With G₀W₀@r2SCAN + r2SCAN relaxation energies, we obtain for W at an interstitial site (W_i) in AlN (remark: a lower state may be missing; spin-orbit coupling matters here, and is left out; less sure for a partly filled d or f shell; the host's gap may be too narrow; not converged with the cell's size; not checked against measurements) a (+/0) charge transition level above the VBM of 4.13 eV. Calculations on substitutional Pd (Pd_Si) in Si (in its lowest form at each charge) with HSE06 (remark: the spin is unsure) yield a (+/0) charge transition level above the VBM of 0.33 eV, a pressure coefficient of ε(+1/0) − E_V of -6 meV/GPa and a ∂(E_CBM − ε(+1/0))/∂P of -11 meV/GPa. In experiments on Si (Fd-3m), the defect level above the valence band is 0.32 eV (for Pd, donor, atomic configuration uncertain, Hall effect or DLTS). Calculations on Hg on the Ga site (Hg_Ga) in monoclinic InGaZnO4 (space group P2/m) (with its cations ordered, net spin 1 μB at charge 0 and 0 μB at charge -1) with HISS (remark: this method missed its lab check) yield a (0/−) charge transition level above the VBM of 1.53 eV and a (0/−) charge transition level below the CBM of 2.52 eV. Calculations on Zr on the Ta site (Zr_Ta) in ferroelectric LiTaO3 (space group R3c) with DD-RSH-CAM (remark: less sure for a partly filled d or f shell; this method missed its lab check) yield a (3+/−) charge transition level above the VBM of 1.91 eV and a (3+/−) charge transition level below the CBM of 4.71 eV. With r2SCAN, we obtain for H at an interstitial site neighboring an O interstitial (H_i–O_i) in alpha-quartz SiO2 (net spin 1 μB at charge 0 and 0 μB at charge -1, in a metastable form at charge -1) (remark: this method missed its lab check) a (0/−) charge transition level above the VBM of 2.19 eV and a (0/−) charge transition level below the CBM of 4.41 eV. With G₀W₀@r2SCAN + r2SCAN relaxation energies, we obtain for Ru on the Y site (Ru_Y) in monoclinic YAl3N4 (space group Cm) (an ordered alloy) (remark: less sure for a partly filled d or f shell; the host's gap may be too narrow; not converged with the cell's size; not checked against measurements) a (2+/+) charge transition level above the VBM of 1.30 eV and a (+/0) charge transition level above the VBM of 2.22 eV. Calculations on Ta on the Si site (Ta_Si) in zincblende Si0.5Ge0.5 (an ordered alloy, in its lowest form at each charge) with HSE06 (remark: not checked against measurements) yield a (0/−) charge transition level above the VBM of 0.63 eV, a pressure coefficient of ε(0/-1) − E_V of 2 meV/GPa and a ∂(E_CBM − ε(0/-1))/∂P of -20 meV/GPa. Calculations on Ga on N's site in free-standing monolayer h-BN with dielectric-dependent range-separated hybrid r2SCAN (remark: such values missed their lab check) yield a (+/0) charge transition level above the VBM of 2.82 eV, a charge-state transition energy E(+1/0) on the absolute vacuum scale of -5.02 eV, a (0/−) charge transition level above the VBM of 5.69 eV and a charge-state transition energy E(0/-1) on the absolute vacuum scale of -2.16 eV. Calculations on Re on the Ga site (Re_Ga) in GaN (net spin 0 μB at charge +4 and 1 μB at charge +3) with HSE06 (remark: an unsure charge correction) yield a (4+/3+) charge transition level above the VBM of 0.20 eV and a (4+/3+) charge transition level below the CBM of 3.02 eV. Calculations on Cl on the O site neighboring H at an interstitial site (Cl_O–H_i) in m-ZrO2 (in its lowest form at each charge) with r2SCAN (remark: not checked against measurements) yield a (2+/0) charge transition level above the VBM of 3.05 eV, a pressure coefficient of ε(+2/0) − E_V of 10 meV/GPa and a ∂(E_CBM − ε(+2/0))/∂P of -9 meV/GPa. With r2SCAN with HSE06 band edges + a hydrogenic model with r2SCAN's band mass, we obtain for Na at an interstitial site (Na_i) in GaP (remark: a lower state may be missing) a (+/0) charge transition level above the VBM of 2.23 eV and a (+/0) charge transition level below the CBM of 0.03 eV. With dielectric-dependent range-separated hybrid r2SCAN, we obtain for Au substituting for Se in free-standing monolayer 2H-WSe2 (remark: such values missed their lab check) a (+/0) charge transition level above the VBM of 1.04 eV, a (+/0) charge transition level below the CBM of 1.54 eV, a charge-state transition energy E(+1/0) on the absolute vacuum scale of -4.73 eV, a (0/−) charge transition level above the VBM of 1.99 eV, a (0/−) charge transition level below the CBM of 0.59 eV and a charge-state transition energy E(0/-1) on the absolute vacuum scale of -3.78 eV. With DD-RSH-CAM, we obtain for Mo on Ge's site in cristobalite-like GeSe2 (space group I-42d) (remark: less sure for a partly filled d or f shell) a (2−/3−) charge transition level above the VBM of 2.56 eV and a (2−/3−) charge transition level below the CBM of 0.31 eV. With DD-RSH-CAM, we obtain for F on As's site in cubic BAs (space group F-43m) a (+/0) charge transition level above the VBM of 0.54 eV, a (+/0) charge transition level below the CBM of 1.25 eV, a (0/−) charge transition level above the VBM of 1.31 eV and a (0/−) charge transition level below the CBM of 0.49 eV. With HISS, we obtain for N at an interstitial site (N_i) in 4H-SiC (space group P6_3mc) (net spin 1 μB at charge +2 and 0 μB at charge +1) (remark: this method missed its lab check) a (2+/+) charge transition level above the VBM of 0.25 eV and a (2+/+) charge transition level below the CBM of 3.43 eV. Calculations on B on O's site in Dy2O3 (space group Ia-3) with r2SCAN with HSE06 band edges (remark: the host's gap may be too narrow; 4f levels left out) yield a (0/−) charge transition level above the VBM of 4.41 eV and a (0/−) charge transition level below the CBM of 1.04 eV.